DFT results

| Crystal | Symmetry | Case | Theory | Remark | Result |
|---|---|---|---|---|---|
| ScAu2Si2 | I4/mmm | - | DFT-r2SCAN | - | N(E) within ~0.2 eV of EF 0.253 states/eV per atom |
| YFe2SiP | I4mm | - | HISS | without LO-TO splitting | ω_max(Γ) 457 cm-1 |
| GePbS6Se2Zr2 | Cm | biaxially strained by +1% in the (100) plane, cell otherwise fixed | r2SCAN+D3(BJ) | without LO-TO splitting | ω_max(Γ) 533 cm-1 |
| Ge7Si4Sn | P1 | under biaxial strain of +1.6% in the (001) plane | DFT-r2SCAN | - | maximum first-shell bond length around tin 2.636 Å; out-of-plane strain normal to (001) -0.565 % |
| Br3INV | P-1 | - | rVV10 | without LO-TO splitting | ω_max(Γ) 1010 cm-1 |
| Al5CoTi | P4/mmm | - | EAM (force field) | doubtful: it relaxed to a cell whose proportions differ from the given one's by over 8% | single-crystal elastic constant C44 25.57 GPa; νH 0.375; speed of sound (longitudinal, polycrystalline) 5.641 km s⁻¹; transverse acoustic velocity vT in polycrystalline form 2.526 km s⁻¹; Debye temperature from elastic constants 328.4 K |
| YAg4Al | F-43m | - | DFT-PBEsol | - | enthalpy of formation -0.19 eV atom⁻¹ |
| α-Ta2C | P-3m1 | +1.6% biaxial strain in the (11-20) plane, other dimensions held | DFT-HSE06 | - | min. optical phonon freq. at Γ (imag. as negative) 119.0 cm-1 |
| Ge4Pb7Sn | P3m1 | - | DFT-PBEsol | - | V/N 27.3 Å^3/atom |
| Mo4TaTi3 | Pmm2 | - | DFT-PBEsol | without LO-TO splitting | ω_max(Γ) 332 cm-1 |
| Ge2Li3NaSe8Zn2 | P1 | - | DFT-PBEsol | - | V/N 24.0 Å^3/atom |
| Al2MoPt | P4/mmm | under biaxial strain of -1% in the (001) plane | PET-MAD-S 1.6 (machine-learned potential) | - | strain energy Es 2.618 meV/atom; average in-plane stress (tensile positive) -3.052 GPa |
| I3Li6N | P-3m1 | - | DFT-HSE06 | - | V/N 19.7 Å^3/atom |
| ordered Ga0.5Al0.5O | R-3m | uniaxial strain ε = +1.2% along [1-100] | DFT-HSE06 | - | min. optical phonon freq. at Γ (imag. as negative) 117.3 cm-1 |
| Ag2CdSe4Si | I-42m | - | DFT-HSE06 | - | unit-cell parameter a 5.841 Å; unit-cell parameter c 12.16 Å; crystal density 5.379 g/cm3; mean nearest-neighbor separation 2.432 Å; min. Se–1NN distance 2.290 Å; maximum first-shell bond length around selenium 2.691 Å |
| CoIn5La | P4/mmm | - | DFT (LDA) | - | N(E) within ~0.2 eV of EF 0.369 states/eV per atom |
| As2CuReV2 | Imma | - | DFT-r2SCAN | - | N(E) within ~0.4 eV of EF 0.486 states/eV per atom; highest Γ-point phonon frequency of the simulation cell 327.0 cm-1 |
| hexagonal CoGeMn | - | under biaxial strain of +2.4% in the (10-10) plane | DFT-PBEsol | - | V/N 12.1 Å^3/atom |
| MoW2Mn6Pt3 | C2/m | - | DFT-PBEsol | - | net spin moment 0.45 μ_B/atom |
| CuNi2Pt2Ru3 | Fmmm | under biaxial strain of -1% in the (001) plane | DFT-PBEsol | - | min. optical phonon freq. at Γ (imag. as negative) 54.18 cm-1 |
| Sr2TiZrO6 | C2/m | - | HISS | - | V/N 12.7 Å^3/atom |
| Al2BGa3N6 | P3m1 | - | PET-OMat-S (machine-learned potential) | - | VRH shear modulus G 40.59 GPa; Hill-averaged Young's modulus 113.7 GPa; single-crystal elastic constant C11 238.9 GPa; single-crystal elastic constant C12 232.6 GPa; single-crystal elastic constant C13 79.04 GPa; single-crystal elastic constant C33 453.8 GPa |
| NaCl-type indium monotelluride | - | -3% axial strain along [111] at fixed cross-section | DFT-HSE06 | - | min. optical phonon freq. at Γ (imag. as negative) 87.23 cm-1 |
| hcp Ir | P63/mmc | +2.4% biaxial strain in the (11-20) plane | MEAM (force field) | - | strain energy Es 36.95 meV/atom; average in-plane stress (tensile positive) 16.76 GPa |